Simulation summary

α-AlF3(11-20), reaction Al* + 3 F* + 3 Hhfac(g) → Al vacancy + Al(hfac)3(g) + 3 HF(g) at a top Al atom (originally bonded to 5 F), 1.39 nm² slab cell by HSE06-D3(BJ)//r2SCAN+rVV10 (remark: r2SCAN+rVV10 missed its lab check on which materials etch) → overall reaction energy per atom removed 2.44 eV
GaF3(01-12) surface at its five-coordinated site, reaction Ga* + 3 F* + H(Me2amd)(g) → Ga vacancy + GaF2(Me2amd)(g) + HF(g) (Me2amd = N,N'-dimethylacetamidinate) at a top Ga atom (originally bonded to 5 F), 2.01 nm² slab cell by RPBE//r2SCAN+rVV10 (remark: r2SCAN+rVV10 missed its lab check on which materials etch) → overall reaction energy per atom removed 1.77 eV
fluorine-passivated α-Al2O3(0001) with 15.3 fluorine atoms per nm², reaction Al* + 3 F* + 2 HI(g) → Al vacancy + AlFI2(g) + 2 HF(g) at a top Al atom (originally bonded to 3 O and 3 F), 1.37 nm² slab cell by ωB97M-V//r2SCAN+rVV10 (remark: r2SCAN+rVV10 missed its lab check on which materials etch) → overall reaction energy per atom removed 5.32 eV
LaF3(0001), reaction La* + 3 F* + 3 HI(g) → La vacancy + LaI3(g) + 3 HF(g) at a top La atom (originally bonded to 9 F), 1.33 nm² cell by HSE06-D3(BJ)//r2SCAN+rVV10 (remark: r2SCAN+rVV10 missed its lab check on which materials etch) → overall reaction energy per atom removed 5.78 eV
fluorinated β-Ga2O3 (010) surface with an F coverage of 11.6 nm⁻², reaction Ga* + 3 F* + 3 C2H6(g) → Ga vacancy + Ga(C2H5)3(g) + 3 HF(g) at a top Ga atom (originally bonded to 3 F and 2 O), 1.37 nm² slab cell by RPBE//r2SCAN+rVV10 (remark: r2SCAN+rVV10 missed its lab check on which materials etch; the surface is metastable, as it has a lower form) → overall reaction energy per atom removed 5.37 eV
MgCl2(s) (R-3m), etch reaction MgCl2(s) + 2 H(Me2amd)(g) → Mg(Me2amd)2(g) + 2 HCl(g) (Me2amd = N,N'-dimethylacetamidinate) by r2SCAN+rVV10 → overall reaction energy per atom removed 3.28 eV
a-HfF4, reaction Hf* + 4 F* + 4 Sn(acac)2(g) → Hf vacancy + Hf(acac)4(g) + 4 SnF(acac)(g) at a top Hf atom (originally bonded to 6 F), 1.39 nm² slab cell by RPBE//r2SCAN+rVV10 (remark: r2SCAN+rVV10 missed its lab check on which materials etch; one site of one small amorphous model) → overall reaction energy per atom removed 0.33 eV
amorphous HfO2 with 6.7 F per nm², reaction Hf* + 4 F* + 2 Sn(acac)2(g) → Hf vacancy + HfF2(acac)2(g) + 2 SnF(acac)(g) at a top Hf atom (originally bonded to 5 F and 1 O), 1.19 nm² cell by rev-vdW-DF2//r2SCAN+rVV10 (remark: r2SCAN+rVV10 missed its lab check on which materials etch; one patch of a glass that a learned potential made; the surface is metastable, as it has a lower form) → overall reaction energy per atom removed 2.53 eV
amorphous ZrF4, reaction Zr* + 4 F* + Sn(acac)2(g) → Zr vacancy + ZrF3(acac)(g) + SnF(acac)(g) at a top Zr atom (originally bonded to 6 F), 1.39 nm² cell by r2SCAN+rVV10 (remark: this method missed its lab check on which materials etch; one site of one small amorphous model) → overall reaction energy per atom removed 2.52 eV
(100) HfF4, reaction Hf* + 4 F* + 2 PMe3(g) → Hf vacancy + HfF4(PMe3)2(g) at a top Hf atom (originally bonded to 6 F), 1.52 nm² slab cell by rev-vdW-DF2//r2SCAN+rVV10 (remark: not checked against measurements) → overall reaction energy per atom removed 1.19 eV
bare MgO(100), reaction Mg* + 2 HCl(g) + 2 CO(g) → Mg vacancy holding 2 H + MgCl2(CO)2(g) at a top Mg atom (originally bonded to 5 O), 1.41 nm² cell by ωB97M-V//r2SCAN+rVV10 (remark: not checked against measurements) → overall reaction energy per atom removed 0.31 eV
fluorinated m-HfO2(-111) with 18.3 F/nm², reaction Hf* + 4 F* + 2 PMe3(g) → Hf vacancy + HfF4(PMe3)2(g) at a top Hf atom (originally bonded to already come out onto the surface, 6.3 Å from its site, and has 6 F), for a reconstructed variant of the surface, lateral cell area 1.31 nm² by RPBE//r2SCAN+rVV10 (remark: not checked against measurements; the surface has many rebuilt forms, and lower ones may exist; the surface is metastable, as it has a lower form) → overall reaction energy per atom removed 0.28 eV
fluorinated w-ZnO(10-10) (11.9 F/nm²), reaction Zn* + 2 F* + TMEDA(g) → Zn vacancy + ZnF2(TMEDA)(g) (TMEDA = tetramethylethylenediamine) at a top Zn atom (originally bonded to 4 F and 1 O), 1.34 nm² slab cell by HSE06-D3(BJ)//r2SCAN+rVV10 (remark: not checked against measurements; the surface is metastable, as it has a lower form) → overall reaction energy per atom removed 0.82 eV
MgF2(s) (P42/mnm), etch reaction MgF2(s) + HI(g) → MgFI(g) + HF(g) by RPBE//r2SCAN+rVV10 (remark: only r2SCAN+rVV10 has a lab check's verdict) → overall reaction energy per atom removed 2.79 eV
NiCl2(s) (R-3m), etch reaction NiCl2(s) + 2 PMe3(g) → NiCl2(PMe3)2(g) by HSE06-D3(BJ)//r2SCAN+rVV10 (remark: only r2SCAN+rVV10 has a lab check's verdict; another spin state is close in energy) → overall reaction energy per atom removed -0.46 eV